reaction AlCl3* → AlCl2* + Cl* on Al-terminated γ-TiAl(110) precovered with 8.8 CH3 per nm², periodic surface cell of 1.37 square nanometres
functional: harmonic transition-state theory on RPBE//rev-vdW-DF2
remark: the layer has a lower arrangement that the search missed; the surface itself rearranges; counts from the reactant's rearranged layer; the search may have missed a lower arrangement of the layer; may include a further rebuilding of the surface; the layer is metastable; any barrier to entering the layer is left out; no saddle, and the path may rise further; may be too fast, as any rise to the separated fragments isn't counted
log10 of the reaction probability per collision from the gas (300 °C, if the layer doesn't block it): -14.1

F-for-OH exchanged Si(111) (0.9 per nm²) starting from one OH on every top Si, in-plane supercell area: 1.15 nm2
functional: r²SCAN+rVV10
mean Bader charge (added F bonded to 1 Si): -0.88 e
mean F-Si bond length (added F bonded to 1 Si): 1.623 Å

(CH3)2NNH2* dissociation to CH3N(CH2)NH2* and H* on the Ir(111) surface with 1.9 preadsorbed EtCp ligands per nm², periodic surface cell of 1.61 square nanometres
functional: RPBE//rev-vdW-DF2
remark: the clean surface's cell may differ in width
energy of the transition state less that on the clean surface, both relative to the gas: 0.53 eV

Pca2_1 HfO2 (100) slab in vacuum (6 cation layers), 1×2 surface cell, polar axis c, bare, 2 Nd on the Hf sublattice and 1 O vacancy per 51 Å² cell, defects in the middle layers
functional: r²SCAN+rVV10
remark: not checked against measurements; the doped film is only metastable
mean change on doping in the bond vectors of cation layer 1 (counted from the surface, mean of both faces): 0.21 Å
mean change on doping in the bond vectors of cation layer 2 (counted from the surface, mean of both faces): 0.26 Å
mean change on doping in the bond vectors of cation layer 3 (counted from the surface, mean of both faces): 0.26 Å